We ran EAM (force field) on face-centered cubic Co(111) surface (18.3 Å slab) and found that its surface energy is 2.0 J/m². In experiments on Co (Fm-3m), the mean surface energy is 1.95 J/m² (solid at melting point).

We ran DFT (LDA) on tetragonal CuO(101) surface (space group P42/mmc, tetragonal) (10.2 Å slab) (remark: doubtful: it includes the strain energy of another functional's geometry) and found that its surface energy is 1.0 J/m².

We ran PBE+D3(BJ) on rhombohedral ordered AlP0.75As0.25(11-20) surface (space group R3m, rhombohedral) (5.9 Å slab) (remark: doubtful: it includes the strain energy of another functional's geometry) and found that its surface energy is 1.1 J/m².

We ran DFT-PBE on the (10-10) surface of WCu5 (space group P6322) (7.7 Å film) (remark: doubtful: it includes the strain energy of another functional's geometry) and found that its surface energy is 2.0 J/m².

When orthorhombic BaAgO2(001) surface (space group Cmcm, orthorhombic) (8.7 Å slab) is calculated with DFT-PBE, the surface energy is 0.4 J/m².

We ran DFT-PBEsol on zinc-blende HgTe(110) surface (6.9 Å slab) and found that its surface energy is 0.2 J/m².

We ran DFT (LDA) on rhombohedral ScInO3(0001) surface (space group R-3, rhombohedral) (9.6 Å slab) (remark: doubtful: it includes the strain energy of another functional's geometry) and found that its surface energy is 1.3 J/m².

We ran DFT-PBEsol on CuPt-type In0.5Al0.5P(11-20) surface (6.1 Å slab) (remark: doubtful: it includes the strain energy of another functional's geometry) and found that its surface energy is 0.9 J/m².

When cubic Na3AsS4(001) surface (space group I-43m, cubic) (10.5 Å slab) is calculated with DFT-PBEsol, the surface energy is 0.3 J/m².

When the (311) surface of Al2Ru (space group Fm-3m) (12.2 Å film) is calculated with PET-MAD-S 1.6 (machine-learned potential), the surface energy is 1.8 J/m².

When trigonal GaBNSb(11-20) surface (space group P3m1, trigonal) (6.9 Å slab) is calculated with vdW-DF-cx (remark: doubtful: it includes the strain energy of another functional's geometry), the surface energy is 0.4 J/m².

When tetragonal NbN(110) surface (space group I41md, tetragonal) (6.2 Å slab) is calculated with PET-OMat-S (machine-learned potential), the surface energy is 2.6 J/m².

We ran PET-MAD-S 1.6 (machine-learned potential) on orthorhombic InSc2N3(010) surface (space group Immm, orthorhombic) (9.1 Å slab) and found that its surface energy is 1.2 J/m².

We ran DFT-PBEsol on trigonal ordered In0.5Ga0.5N(11-20) surface (space group P3m1, trigonal) (5.0 Å slab) and found that its surface energy is 1.5 J/m².

When monoclinic CdSiO3(100) surface (space group C2/m, monoclinic) (13.5 Å slab) is calculated with SevenNet-l3i5+D3(BJ) (machine-learned potential), the surface energy is 0.3 J/m².

When orthorhombic ordered Ge0.5Si0.5O2(110) surface (space group C2221, orthorhombic) (5.1 Å slab) is calculated with DFT-PBE, the surface energy is 0.5 J/m².

We ran PET-MAD-S 1.6 (machine-learned potential) on orthorhombic HfO2(100) surface (space group Pca21, orthorhombic) (7.9 Å slab) and found that its surface energy is 1.5 J/m².

We ran PW91 on chalcopyrite ZnSnAs2(110) surface (4.1 Å slab) (remark: doubtful: it includes the strain energy of another functional's geometry) and found that its surface energy is 0.4 J/m².

We ran DFT-PBEsol on orthorhombic LaZn2(110) surface (space group Imma, orthorhombic) (5.9 Å slab) and found that its surface energy is 1.2 J/m².

We ran PET-OMAD-S (machine-learned potential) on the (100) surface of In5As2Sb3 (space group I-4m2) (9.2 Å film) and found that its surface energy is 0.4 J/m².

We ran DFT-PBE on ferroelectric LiNbO3(11-20) surface (space group R3c, rhombohedral) (7.7 Å slab) (remark: doubtful: it includes the strain energy of another functional's geometry) and found that its surface energy is 1.0 J/m².

When α-CuInSe2(110) surface (4.1 Å slab) is calculated with DFT-r2SCAN (remark: doubtful: it includes the strain energy of another functional's geometry), the surface energy is 0.4 J/m².

We ran DFT-PBE on tetragonal ordered Hf0.5Ti0.5C(110) surface (space group P4/mmm, tetragonal) (6.7 Å slab) (remark: doubtful: it includes the strain energy of another functional's geometry) and found that its surface energy is 1.6 J/m².

We ran SevenNet-0 (machine-learned potential) on orthorhombic MoFe2B4(001) surface (space group Immm, orthorhombic) (6.3 Å slab) and found that its surface energy is 2.6 J/m².

We ran MACE-MPA-0 (machine-learned potential) on monoclinic RuIr6(100) surface (space group C2/m, monoclinic) (4.2 Å slab) and found that its surface energy is 3.0 J/m².

We ran MACE-MPA-0 (machine-learned potential) on cubic PtSiS(001) surface (space group P213, cubic) (5.8 Å slab) and found that its surface energy is 0.3 J/m².

When orthorhombic CdIn(010) surface (space group Cmmm, orthorhombic) (18.9 Å slab) is calculated with DFT-PBE, the surface energy is 0.4 J/m².

When zinc-blende ZnO(110) surface (9.7 Å slab) is calculated with PBEsol+D3, the surface energy is 1.6 J/m².

We ran DFT-r2SCAN on monoclinic In3PAsSb(010) surface (space group Cm, monoclinic) (4.4 Å slab) and found that its surface energy is 0.4 J/m².

We ran DFT-PBE on the (010) surface of AuCuSn2 (space group Imm2) (5.3 Å film) and found that its surface energy is 0.9 J/m².

When orthorhombic FeCoNi2(110) surface (space group Pmm2, orthorhombic) (4.1 Å slab) is calculated with DFT-PBE, the surface energy is 1.9 J/m².

We ran PET-OMat-S (machine-learned potential) on rhombohedral SnCdSeTe(11-20) surface (space group R3m, rhombohedral) (6.4 Å slab) and found that its surface energy is 0.1 J/m².